Computed values

Formula	Space group	System	Method	Remark	Result
GaP	-	Zn substitutional on Ga neighboring a Te substitutional on P, charge 0, atom: Zn with 3 P at 2.32 Å and 1 Te at 2.65 Å, part of the defect	HSE06 ΔSCF on r²SCAN geometries	such values missed their lab check, which had only other elements; one k-point can split like atoms by about 0.3 eV	Zn 2p XPS chemical shift vs. Zn on the Ga site (q = -1) 0.57 eV
amorphous oxide with a metal composition of In:Ga:Zn = 1:4:1	-	Zn atom (neighbours O at 1.94, 2.01 and 2.03 Å; H at 1.62 Å; nearest metal Ga at 2.92 Å; 1.57 Å from the defect) at an O vacancy holding one H (charge +1; as H on metal; the missing O was bonded to 2 Ga and 1 Zn; nearest metals Zn at 1.6 Å, Ga at 1.7 Å, Ga at 3.1 Å, Ga at 3.1 Å and Ga at 3.3 Å)	LAK ΔSCF on r²SCAN geometries	not checked against measurements; a learned potential made the glass; without the cell's charged background, about 0.2 eV higher per unit of positive charge	ΔEB(Zn 2p) with respect to the pristine-film Zn average 0.20 eV
amorphous oxide with a metal composition of In:Ga:Zn = 1:3:6	-	Zn atom (neighbours O at 1.85, 1.90 and 1.94 Å; nearest metal Ga at 2.98 Å; 2.41 Å from the defect) at an O vacancy (charge +2; the missing O was bonded to 2 Ga and 1 Zn; nearest metals Ga at 1.6 Å, Ga at 2.0 Å, Zn at 2.4 Å, Ga at 3.3 Å and Zn at 3.3 Å)	r²SCAN ΔSCF	not checked against measurements; a learned potential made the glass; includes a lasting rearrangement of the glass; without the cell's charged background, about 0.2 eV higher per unit of positive charge	ΔEB(Zn 2p) with respect to the pristine-film Zn average 1.11 eV
amorphous ternary oxide containing indium and zinc in a mole ratio of 5 to 1	-	Zn atom (neighbours O at 1.92, 1.92 and 1.93 Å; H at 1.70 Å; nearest metal In at 2.97 Å; 1.7 Å from the defect) at interstitial H (charge -1; as H on metal; nearest metals Zn at 1.7 Å, In at 1.9 Å, In at 2.3 Å, In at 3.1 Å and In at 3.4 Å)	r²SCAN ΔSCF	not checked against measurements; a learned potential made the glass; usually not the lowest form at this charge; without the cell's charged background, about 0.2 eV higher per unit of positive charge	ΔEB(Zn 2p) with respect to the pristine-film Zn average -0.25 eV
amorphous ternary oxide containing indium and zinc in a mole ratio of 1 to 2	-	Zn atom (neighbours O at 1.94, 2.03, 2.08, 2.11 and 2.16 Å; nearest metal Zn at 2.68 Å; 2.79 Å from the defect) at interstitial H (charge +1; as a hydroxyl; nearest metals Zn at 2.2 Å, In at 2.5 Å, In at 2.7 Å, Zn at 2.8 Å and Zn at 2.9 Å)	r²SCAN ΔSCF	not checked against measurements; a learned potential made the glass; without the cell's charged background, about 0.2 eV higher per unit of positive charge	ΔEB(Zn 2p) with respect to the pristine-film Zn average -0.02 eV
amorphous ternary oxide containing gallium and zinc in a mole ratio of 1 to 2	-	Zn atom (neighbours O at 1.89, 1.98 and 1.99 Å; nearest metal Zn at 2.72 Å; 2.09 Å from the defect) at an O vacancy (charge +2; the missing O was bonded to 1 Ga and 3 Zn; nearest metals Zn at 2.1 Å, Ga at 2.3 Å, Zn at 2.5 Å, Zn at 2.7 Å and Zn at 2.9 Å)	LAK ΔSCF on r²SCAN geometries	not checked against measurements; a learned potential made the glass; includes a lasting rearrangement of the glass; without the cell's charged background, about 0.2 eV higher per unit of positive charge	ΔEB(Zn 2p) with respect to the pristine-film Zn average 1.04 eV
amorphous ternary oxide containing indium and zinc in a mole ratio of 1 to 5	-	Zn atom (neighbours O at 1.90, 1.94 and 2.01 Å; H at 1.80 Å; nearest metal Zn at 2.83 Å; 1.8 Å from the defect) at an O vacancy holding one H (charge +1; as H on metal; the missing O was bonded to 1 In and 3 Zn; nearest metals In at 2.0 Å, Zn at 2.1 Å, Zn at 2.3 Å, Zn at 3.1 Å and Zn at 3.2 Å)	LAK ΔSCF on r²SCAN geometries	not checked against measurements; a learned potential made the glass; without the cell's charged background, about 0.2 eV higher per unit of positive charge	ΔEB(Zn 2p) with respect to the pristine-film Zn average 0.44 eV
amorphous ternary oxide containing gallium and zinc in a mole ratio of 2 to 1	-	Zn atom (with a share of the trapped electrons; neighbours O at 1.98, 1.99 and 2.14 Å; nearest metal Ga at 2.44 Å; 3.31 Å from the defect) at interstitial H (charge -1; as a hydroxyl; nearest metals Ga at 2.4 Å, Zn at 2.7 Å, Ga at 2.7 Å, Ga at 3.0 Å and Zn at 3.1 Å)	LAK ΔSCF on r²SCAN geometries	not checked against measurements; a learned potential made the glass; metals trap two of the electrons; without the cell's charged background, about 0.2 eV higher per unit of positive charge	ΔEB(Zn 2p) with respect to the pristine-film Zn average -0.17 eV
amorphous InGaZnO₄ generated with a cooling rate of 3 K/ps	-	Zn atom (neighbours O at 1.92, 1.99, 2.04 and 2.16 Å; nearest metal In at 2.80 Å), pristine structure from quench run 6	HSE06 ΔSCF on r²SCAN geometries	not checked against measurements; a learned potential made the glass	ΔEB(Zn 2p) with respect to the pristine-film Zn average 0.21 eV
amorphous ternary oxide containing gallium and zinc in a mole ratio of 1 to 5	-	Zn atom (neighbours O at 1.92, 1.97 and 2.07 Å; H at 1.61 Å; nearest metal Zn at 2.76 Å; 1.61 Å from the defect) at interstitial H (charge -1; as H on metal; nearest metals Zn at 1.6 Å, Zn at 1.7 Å, Zn at 2.7 Å, Zn at 2.9 Å and Zn at 3.0 Å)	r²SCAN ΔSCF	not checked against measurements; a learned potential made the glass; usually not the lowest form at this charge; includes a lasting rearrangement of the glass; without the cell's charged background, about 0.2 eV higher per unit of positive charge	ΔEB(Zn 2p) with respect to the pristine-film Zn average 0.37 eV
amorphous ternary oxide containing indium and zinc in a mole ratio of 1 to 3	-	Zn atom (neighbours O at 1.94, 2.02 and 2.06 Å; H at 1.74 Å; nearest metal Zn at 2.75 Å; 1.74 Å from the defect) at an O vacancy holding one H (charge -1; as H on metal; the missing O was bonded to 1 In and 3 Zn; nearest metals Zn at 1.9 Å, Zn at 2.1 Å, Zn at 2.1 Å, In at 2.2 Å and Zn at 3.1 Å)	LAK ΔSCF on r²SCAN geometries	not checked against measurements; a learned potential made the glass; it may ionize in a larger cell; metals trap two of the electrons, and in HSE06 such forms are almost never as stable as charge +1; without the cell's charged background, about 0.2 eV higher per unit of positive charge	ΔEB(Zn 2p) with respect to the pristine-film Zn average 0.08 eV
zinc-blende ZnS	F-43m	Ag on Zn's site next to a vacancy of S, charge -1, atom: Zn with 3 S at 2.40 Å and 1 Ag at 2.66 Å, 2.0 Å from the defect	PBEsol ΔSCF on r²SCAN geometries	such values missed their lab check, which had only other elements	Zn 2p core-level shift (CLS) referenced to the ideal bulk crystal -0.36 eV
amorphous SiO2 on amorphous InGaZnO4	-	Zn atom (bonded to 3 O at 1.86 to 2.25 Å, 1 Zn at 2.59 Å and 1 Ga at 2.79 Å; 1.7 Å from the defect's centre; 0.8 Å into the amorphous InGaZnO4 from the interface) at an O vacancy (charge 0; 2.2 Å into the amorphous InGaZnO4 from the interface) in a stack	HSE06 ΔSCF	atoms' shifts narrowly missed their lab check; one small model of the interface	Zn 2p core-level shift relative to the same atom in the defect-free structure 0.39 eV
amorphous In-Ga-Zn oxide (In:Ga:Zn = 1:1:4)	-	Zn atom (with a share of the trapped electrons; neighbours O at 1.97, 2.05 and 2.07 Å; nearest metal Zn at 2.50 Å; 1.58 Å from the defect) at an O vacancy with one H 2.9 Å away (charge -1; as H on metal; the missing O was bonded to 4 Zn; the metals nearest to the vacant site are Zn at 1.1 Å, Zn at 1.6 Å, Zn at 2.2 Å, Zn at 3.2 Å and Zn at 3.3 Å)	HSE06 ΔSCF on r²SCAN geometries	not checked against measurements; a learned potential made the glass; metals trap two of the electrons, and in HSE06 such forms are almost never as stable as charge +1; includes a lasting rearrangement of the glass; without the cell's charged background, about 0.2 eV higher per unit of positive charge	ΔEB(Zn 2p) with respect to the pristine-film Zn average 0.03 eV
amorphous oxide with a metal composition of In:Ga:Zn = 3:1:1	-	Zn atom (with a share of the trapped electrons; neighbours O at 1.98, 2.02 and 2.06 Å; nearest metal In at 2.55 Å; 1.66 Å from the defect) at an O vacancy holding one H (charge -1; as H on metal; the missing O was bonded to 2 In and 2 Zn; nearest metals Zn at 1.7 Å, In at 1.9 Å, Zn at 2.2 Å, In at 2.4 Å and Zn at 3.3 Å)	r²SCAN ΔSCF	not checked against measurements; a learned potential made the glass; it may ionize in a larger cell; metals trap two of the electrons, and in HSE06 such forms are almost never as stable as charge +1; without the cell's charged background, about 0.2 eV higher per unit of positive charge	ΔEB(Zn 2p) with respect to the pristine-film Zn average -0.09 eV
amorphous oxide with a metal composition of In:Ga:Zn = 2:3:1	-	Zn atom (with a share of the trapped electrons; neighbours O at 1.95, 1.96 and 2.34 Å; nearest metal In at 2.53 Å; 0.93 Å from the defect) at an O vacancy with one H 2.9 Å away (charge -1; as H on metal; the missing O was bonded to 2 In and 2 Ga; the metals nearest to the vacant site are Zn at 0.9 Å, In at 2.2 Å, In at 2.4 Å, Ga at 2.6 Å and Zn at 3.4 Å)	r²SCAN ΔSCF	not checked against measurements; a learned potential made the glass; metals trap two of the electrons, and in HSE06 such forms are almost never as stable as charge +1; without the cell's charged background, about 0.2 eV higher per unit of positive charge	ΔEB(Zn 2p) with respect to the pristine-film Zn average 0.32 eV